Crystal; Space group; Method; Calculated band gap [eV]
CuSnBiSe3; P2_1/m; hybrid DFT (HSE06); 1.25